Calculated properties

- amorphous InGaZnO_x (In/Ga/Zn molar ratio 1/4/1), O atom (bonded to 1 In, 1 Ga and 2 Zn; 3.86 Å from the defect) at interstitial H (charge -1; as a hydroxyl; nearest metals Zn at 2.4 Å, Ga at 2.5 Å, In at 2.6 Å, Zn at 2.7 Å and Zn at 2.7 Å): r²SCAN (remark: such values missed their lab check; a learned potential made the glass; it may ionize in a larger cell; metals trap two of the electrons, and in HSE06 such forms are almost never as stable as charge +1; the sign means little, as η is near 1) nuclear quadrupole coupling constant C_Q of ¹⁷O -1.59 MHz, quadrupole asymmetry parameter η 0.98
- reaction 3 TiSi(s) + SiH3CH3(g) → 2 TiSi2(s) + TiC(s) + 3 H2(g): optB88-vdW//rev-vdW-DF2 (remark: not checked against measurements) electronic contribution to the reaction energy 0.23 eV, ΔG_rxn (200 °C, each gas at 1 bar) -1.08 eV, ΔG_rxn (300 °C, each gas at 1 bar) -1.27 eV, ΔG_rxn (400 °C, each gas at 1 bar) -1.48 eV
- scission of Si3H8* into SiH3SiH2* and SiH3* on Si-terminated TiSi2 (111) in the C54 structure, precovered with 1.7 C6H6 per nm², 1.82 nm² cell: RPBE//rev-vdW-DF2 (remark: it binds differently on the clean surface; the clean surface's cell may differ in width) ΔEa,app (covered − clean), with gas-phase reference states 0.62 eV
- B3-type AlN with cation-site occupancies of 8.33% Zn and 8.33% Sn, stress-free, one quasi-random Al40Zn4Sn4N48 cell: r2SCAN+rVV10 V/N_cation 21.70 Å^3
- aqueous conversion of [Zr(C5H7O2)(OH)3(H2O)] and C5H8O2 into [Zr(C5H7O2)2(OH)2] with elimination of 2 H2O, ligand, in any protonation state: acetylacetonate: PBE0-D3(BJ)/SMD//B3LYP-D4 with no outer waters (remark: not checked against measurements, and ωB97M-V/SMD's mean absolute error on binding constants is 9.3 log units) decimal logarithm of the equilibrium constant K at 25 °C 6.9
- Ia-3 phase of In2O3 with antimony incorporated at 3.12% of its indium sites (9.5×10²⁰ dopants per cm³), periodic array of neutral dopants, site beside 6 O, at the undoped r2SCAN lattice, site symmetry -3, no spin-orbit coupling: TASK on r2SCAN geometries (remark: the same calculation in HSE06 missed its lab check; another form is close in energy, and other methods may prefer it) calculated electron-induced band gap change in the pristine host (jellium model, equal carrier density) -0.107 eV, blue shift of the absorption edge of the undoped host at the same electron concentration in jellium 1.535 eV, optical effective mass of the undoped host with the same number of electrons added in a jellium background 0.458 m₀, unscreened ωp of the jellium-compensated pristine host at equal electron concentration 2.40 eV
- an extra Ga atom in amorphous TiO2, charge +3, Fermi level at mid-gap, mean over cells' lowest sites: DD-PBE0 on r2SCAN geometries (remark: not checked against measurements; a learned potential made the glass) solution energy referenced to the isolated Ga atom -6.36 eV
- beta-Si3N4 (space group P63/m), C_Si–V_N pair, on the N site with 3 Si neighbours at a mean 1.74 Å, net spin 0 μB at charge -1 and 1 μB at charge -2, in a metastable form at charge -1: DD-r2SCAN (remark: such values missed their lab check) Franck–Condon energy EFC in final charge state -1, from the ground-state geometry of initial charge state -2 0.93 eV, Huang–Rhys factor on the q = -1 potential energy surface, starting from the q = -2 structure 11, energy of the effective phonon mode at charge -1, 1D configuration coordinate for the -1/-2 transition 78 meV, Franck–Condon energy EFC in final charge state -2, from the ground-state geometry of initial charge state -1 0.94 eV, Huang–Rhys factor on the q = -2 potential energy surface, starting from the q = -1 structure 11, energy of the effective phonon mode at charge -2, 1D configuration coordinate for the -1/-2 transition 78 meV
- tetragonal HfO2:Y,Mo (P42/nmc, 6.25% Y and 3.12% Mo relative to all cations), stress-free, one quasi-random Hf29Y2MoO64 cell: r2SCAN+rVV10 (remark: not checked against measurements) shortest edge length of the pseudo-cubic unit cell 5.065 angstrom, intermediate axis length of the pseudocubic unit cell 5.082 angstrom, longest pseudocubic axis 5.175 angstrom
- Si–O bond cleavage in SiH(CH3)2-OSiH3 (silylated oxide or low-k film cluster model) by HF2⁻ in aqueous solution, 3 further explicit waters, etchant at 1 mol/L, associative path: DLPNO-CCSD(T)/CBS//B3LYP-D4 plus ωB97M-V/SMD solvation (remark: this method missed its lab check) ΔGRC relative to isolated reactants (T = 25 °C) 35.4 kJ/mol, activation free energy from the separated reactants to the first transition state (Si–F bond formation) at 25 °C 80.2 kJ/mol, G(adduct intermediate) − G(separated reactants) at 25 °C 53.7 kJ/mol, ΔG(separated reactants → TS2) for Si–O bond cleavage with transfer of hydrogen at 25 °C 67.8 kJ/mol, product-complex free energy at 25 °C, referenced to the free reactants 31.7 kJ/mol
- aqueous [Fe(C3H4N2)2(H2O)4]²⁺, octahedral, quintet, ligand bound by 2 ring N, protonated at ring N ×2; ligand, in any protonation state: imidazole: ωB97M-V/SMD//B3LYP-D4 with no outer waters energy of the highest occupied molecular orbital -8.657 eV, E(LUMO) (may correspond to a diffuse state) 0.464 eV, solvation energy ΔE_solv in implicit solvent -763.9 kJ/mol, electric dipole moment μ (centre-of-mass origin) 7.83 D
- gaseous CoF2Cl, name: chlorodifluorocobalt: binary-encounter-Bethe (BEB) theory on G0W0 levels//ωB97X-D3(BJ) (remark: not checked against measurements) electron-impact ionization rate constant (Maxwellian EEDF, Te = 2 eV) 5.7e-17 m³/s, electron-impact ionization rate constant (Maxwellian EEDF, Te = 3 eV) 7.2e-16 m³/s, electron-impact ionization rate constant (Maxwellian EEDF, Te = 5 eV) 6.5e-15 m³/s, electron-impact ionization rate constant (Maxwellian EEDF, Te = 10 eV) 4.3e-14 m³/s
- GaAs, S_As–H_i pair, in its lowest form at each charge: DD-r2SCAN defect relaxation volume for q = 0 3.2 Å^3, biaxial strain coefficient of the formation energy, (001) plane, tensile strain positive, charge state q = 0 -17 meV/%, strain derivative of the defect formation energy for uniaxial stress along [110] (tensile strain positive), charge state 0, minimum over defect orientations -20 meV/%, highest slope of formation energy vs. tensile strain among defect orientations, uniaxial stress along [110], charge 0 3 meV/%
- In_Hf near the a-HfO2/a-In3GaZn2O8 interface, 1.2 Å into the amorphous HfO2 from interface 2, at a site bonded to 6 O: HSE (remark: one site in one model; this method missed its lab check) 17O isotropic hyperfine interaction at the main spin-bearing atom, charge state 0 -59.3 MHz
- α-cristobalite SiO2(101) with a single-silanol density of 4.9 nm⁻², band of the O-H stretch of OH bonded to Hf and Si (one mode per cell) at the reacting site before the step O-Hf(OMe)3* + H2O → O-Hf(OH)(OMe)2* + MeOH (earlier: Hf(OMe)4 monomer binds at O-H and loses OMe as MeOH), 1.6 nm² cell: r2SCAN+rVV10 (remark: such values missed their lab check in r2SCAN+rVV10) harmonic vibrational frequency 3684 cm⁻¹, anharmonic wavenumber estimated from a Morse potential 3490 cm⁻¹, harmonic frequency with H replaced by D 2681 cm⁻¹
- monoclinic InGaZnO4 (space group P2/m), Al_Ga–O_i pair, with its cations ordered, net spin 1 μB at charge +1 and 0 μB at charge 0: DD-r2SCAN (remark: from an extrapolated curve; such barriers missed their lab check, and real ones can be far lower) Marcus electron-capture barrier, q = +1 0.31 eV, hole capture barrier Eb (classical, CCD, initial charge state q = 0) 0.00 eV, Marcus-theory energy barrier to hole capture, initial charge 0 0.01 eV
- gas-phase dissociation Hf(OMe)4(OMe2)⁺ (rearranged) → Hf(OMe)4 + Me2O⁺: ωB97M-V//ωB97X-D3(BJ) (remark: not checked against measurements) 0 K dissociation energy 2.21 eV
- p(2×2) asymmetric-dimer phase of clean Si0.5Ge0.5(100), Si atom (bonded to 3 C and N; one of 2 alike) of intact adsorbed SiMe3(NHSiMe3), coverage 0.82 per nm²: PBEsol ΔSCF on r2SCAN+rVV10 geometries (remark: its lab check passed, but had no case like this; one random arrangement of the alloy) Si 2p3/2 core ionization energy (relative to the vacuum level of the surface with no adsorbate, calibrated using one experimental peak) 106.40 eV, silicon 2p3/2 core-electron binding energy shift (ΔCEBE) from the same level in the substrate 2.11 eV
- a-In-Zn-O (cation ratio In:Zn = 2:1), O atom (bonded to 3 In; 2.77 Å from the defect) at an O vacancy holding two H (charge 0; as two H on metals; the missing O was bonded to 3 In and 1 Zn; nearest metals In at 2.0 Å, In at 2.1 Å, In at 2.4 Å, Zn at 2.7 Å and In at 3.3 Å): r²SCAN (remark: such values missed their lab check; a learned potential made the glass) nuclear quadrupole coupling constant C_Q of ¹⁷O 4.90 MHz, quadrupole asymmetry parameter η 0.79
- Si(100)(2×1) with 0.5 ML OH and 0.5 ML H paired on each dimer, with OH confined to one side of the row, surface Si atom (bonded to H, O and 2 Si; 1.4 Å below the adsorbate-free surface's top heavy atom; one of 2 alike) beside reacted GeCl4 (split into Cl3Ge (on Si) and Cl (on Si)), coverage 0.85 per nm²: r2SCAN+rVV10 (remark: the surface is metastable, as it has a lower form; includes a rearrangement of the slab; other products may be lower) Si–H bond length 1.49 angstrom, Si–O bond length 1.65 angstrom, d_min(Si–Si) 2.35 angstrom, longest Si-Si bond distance 2.36 angstrom
- amorphous In-Ga-Zn oxide (In:Ga:Zn = 2:3:1), O atom (bonded to 1 In and 2 Ga; 2.60 Å from the defect) at interstitial H (charge -1; as a hydroxyl; nearest metals Ga at 2.1 Å, Ga at 2.3 Å, In at 2.4 Å, Zn at 2.7 Å and Zn at 3.2 Å): HSE06 on r2SCAN geometries (remark: such values missed their lab check; a learned potential made the glass; the structure isn't a minimum in HSE06; metals trap two of the electrons, and in HSE06 such forms are almost never as stable as charge +1) nuclear quadrupole coupling constant C_Q of ¹⁷O 5.41 MHz
- Co substituting for Ni at the Σ9 (221)[1-10] symmetric tilt grain boundary in CsCl-type NiAl, substituting for Ni 2.8 Å from the boundary plane, one solute atom per 0.74 nm²: r²SCAN (remark: not checked against measurements) solute segregation energy, referenced to a substitutional site in bulk NiAl (negative values favour segregation) 0.18 eV
- Al atom dissolved interstitially in amorphous W2N, relaxed from the largest voids, mean over sites: PBEsol on r2SCAN geometries (remark: the same calculation in r2SCAN missed its lab check; a learned potential made the glass; other atoms move most in some hops; the glass settled further at some sites; an estimate, as the glass settled further at some sites; single hops understate the barrier to diffusion) E_sol at the saddle point of the easiest hop, referenced to bulk Al 1.52 eV
- Ga2O3 in the amorphous state, Ga atom (bonded to 4 O; 3.41 Å from the defect) at an O vacancy holding one H (charge +1; as H on metal; the missing O was bonded to 3 Ga; nearest metals Ga at 2.0 Å, Ga at 2.0 Å, Ga at 2.2 Å, Ga at 3.1 Å and Ga at 3.3 Å): r²SCAN (remark: such values missed their lab check; a learned potential made the glass) gallium-71 quadrupolar coupling C_Q 19.8 MHz, quadrupole asymmetry parameter η 0.79